DFT results

Within transition-state theory on ωB97M-V//r2SCAN+rVV10, the reaction O-H* + HfCp2Me2 → O-Hf(C5H5)2Me* + CH4 (HfCp2Me2 = bis(cyclopentadienyl)dimethylhafnium) at a full inhibitor layer of (dimethylamino)trimethylsilane (bound by SiMe3(NMe2) + H* → SiC3H9* + C2H7N; 2.8 per nm²) on amorphous SiO2 with 4.1 OH per nm² (1.45 nm² cell, gas at 10 Pa) (remark: not checked against measurements; an upper limit; from a constrained structure, not a true saddle; one patch of a glass that a learned potential made; the slab has a lower form; the true top may be higher; with estimated vibrations) is found to have an Arrhenius activation energy of the reaction from the adsorbed state at 250 °C of 2.20 eV, a log10 k_fwd (k_fwd in s⁻¹, adsorbed reactant) at 250 °C of -9.1 and a log10 γ (γ = reaction probability per collision) at 250 °C of -21.2.